Crystal & Space group & System & Functional & Result \\
\hline
Pt3Au6ZnHg2 & Cmm2 & +2% biaxial strain in the (100) plane & r2SCAN+SOC & D(E) averaged from about 0.4 eV below to about 0.4 eV above E$_{F}$ 0.327 states/eV per atom \\
V$_{3}$Te & Pm-3n, #223 & - & PBEsol & isotropic Poisson ratio (VRH) 0.264; polycrystalline longitudinal sound velocity 6.462 km/s; transverse elastic wave velocity in the polycrystal 3.657 km/s; Debye temperature derived from elastic moduli 499.1 K \\